Calculated properties

DFT-HSE06 run on SnMoS4 (P-6m2), neutral S vacancy (next to 3 Mo), under +2.4% of biaxial strain in the (0001) plane, 24-atom cell (remark: doubtful: the moment doesn't fit the electron count, so bands are partly filled on this k-mesh) finished: calculated highest occupied to lowest unoccupied eigenvalue gap = 0.000 eV, net magnetic moment of the simulation cell (spin only) = 2.5 μB, maximum site-projected spin moment = 0.996 μB
PET-MAD-S 1.6 (machine-learned potential) run on W2MoGeSi5 (Fmm2), (010) surface, film 20.4 angstroms in thickness finished: surface energy per unit area = 2.31 J/m2
HSEsol run on GaSc2N3 (P-3m1) finished: calculated minimum direct band gap = 3.169 eV
DFT-PBEsol run on LuInTa2O8 (P2) (remark: doubtful) finished: harmonic mean of the directional hole effective masses = 1.561 mₑ
DFT-r2SCAN run on lithium indium telluride (P3m1), (11-20) surface, film 11.3 angstroms in thickness (remark: doubtful: it includes the strain energy of another functional's geometry) finished: surface energy per unit area = 0.24 J/m2
PBE+D3(BJ) run on SnGeSi (C2/m), (001) surface, H-terminated 5.3 Å slab (remark: doubtful: it includes the strain energy of another functional's geometry) finished: surface energy γ relative to the bulk crystal and gas-phase H2 = 0.713 J/m2
DFT-PBE run on S (Cmmm), (001) surface, 12.9 Å film finished: calculated band gap = 0.00 eV [measured: bulk S (Fddd): band gap 2.6 eV (300 K)]
DFT-PBEsol run on Ta2NbWCo12 (I4/mmm) finished: ρ = 12.22 g cm⁻³, mean distance to the closest neighbouring atom = 2.511 Å, lattice constant a = 7.152 Å, unit cell dimension c = 7.149 Å, mean separation ⟨d⟩ between niobium and its 12 closest neighbors = 2.533 Å, mean separation ⟨d⟩ between tungsten and its 12 closest neighbors = 2.509 Å
DFT-PBE run on anti-CdI2-type dititanium oxide (P-3m1) finished: electronic DOS in a window of about ±0.4 eV centered on the Fermi energy = 0.432 states/eV per atom
DFT (LDA) run on NbWSe4 (Pmn21), 2D sheet, 1-layer-thick film finished: electronic DOS in a window of about ±0.2 eV centered on the Fermi energy = 0.475 states/eV per atom
rev-vdW-DF2 run on Cd3S2Te (P-3m1), (11-20) surface, film 8.0 angstroms in thickness (remark: doubtful: it includes the strain energy of another functional's geometry) finished: surface energy per unit area = 0.58 J/m2
WC run on CaF2-type nickel disilicide, (111) surface, film 12.6 angstroms in thickness (remark: doubtful: it includes the strain energy of another functional's geometry) finished: surface energy per unit area = 1.18 J/m2